Simulation summary

compound	space group	system	method	remark	result
3C-SiC	-	Pb$_\text{C}$ center, neutral, 1e20 defects/cm³	r²SCAN + T-matrix and Boltzmann transport	this method missed its lab check	lattice thermal conductivity at 300 K (free paths limited by boundaries to 20 nm) 28.4 W/(m K); lattice thermal conductivity at 300 K (free paths limited by boundaries to 100 nm) 59.9 W/(m K); lattice thermal conductivity at 300 K (free paths limited by boundaries to 1000 nm) 91.3 W/(m K)
C	Fd-3m	F on C's site, charge -1, 2 unpaired electrons, no free-carrier scattering, 1e20 defects/cm³	r²SCAN + T-matrix and Boltzmann transport	this method missed its lab check on dopants that give free carriers; leaves out scattering by the defect's spin or reorientation	lattice thermal conductivity at 300 K (free paths limited by boundaries to 20 nm) 61.5 W/(m K); lattice thermal conductivity at 300 K (free paths limited by boundaries to 100 nm) 159 W/(m K); lattice thermal conductivity at 300 K (free paths limited by boundaries to 1000 nm) 300 W/(m K)
ZnInGaO$_{4}$	R3m, #160	P$_\text{In}$ center, ordered model, charge +2, no free-carrier scattering, 1e20 defects/cm³	PBEsol (partly with r²SCAN force constants) + T-matrix and Boltzmann transport	the same calculation in r2SCAN missed its lab check on dopants that give free carriers; the defect's scattering is probably a little low; the real, disordered material conducts heat much less well	lattice thermal conductivity at 300 K (perpendicular to c) 20.4 W/(m K); lattice thermal conductivity at 300 K (along c) 16.0 W/(m K)